Calculated properties

* α-cristobalite SiO2(101) with 4.9 single silanols per nm², reaction O-Mn(C5H5)* + NH3 → O-Mn(NH2)* + CpH (co-reactant's ligand exchange; following O-H* + MnCp2 → O-Mn(C5H5)* + CpH; the grafted Mn is bonded to one O and one OH of the surface), 1.63 nm² cell: rev-vdW-DF2//r²SCAN+rVV10 (remark: not checked against measurements; the reference surface isn't in its lowest form) E_ads of the unreacted molecule (negative = bound) -0.87 eV, reaction energy from separated reactants to separated products 0.42 eV, energy of the adsorbed products relative to the separated reactants, before desorption -0.21 eV, E_des (product) 0.63 eV
* otherwise H-terminated Si(001)-(2×1), reaction GeH3SiH3(g) → GeH3* + SiH3* (dissociative adsorption) at the two atoms of one dimer (bare Si and bare Si), in-plane supercell area of 2.36 nm²: r²SCAN+rVV10 (remark: not checked against measurements) binding energy of the reactant to the surface (negative if bound) -0.54 eV, reaction energy relative to the separated reactants -2.71 eV